compound & theory & E(triplet) − E(ground state) [eV] \\
\hline
hBN with C on B(0,0) B(1,1) N(-1,-1) N(0,0) N(1,1) and O on N(-1,0) at (+0.8, +0.8)% strain & ΔSCF with r2SCAN & 2.54 \\